Computed values

[PBEsol] Fe₄IrAl₅ (P4/mmm): cell length a = 2.883 Å, c = 14.31 Å, D_calc = 7.683 g/cc, average nearest-neighbor distance = 2.479 Å
[r²SCAN] Hf₂Ni₄ZnGa (P-3m1), ε_[1-100] = -1.6%, uniaxial: cell length a = 3.996 Å, c = 7.983 Å, D_calc = 10.81 g/cc, average nearest-neighbor distance = 2.463 Å, shortest Ga nearest-neighbour distance = 2.403 Å, longest Ga–X distance (X = first-shell neighbor) = 2.430 Å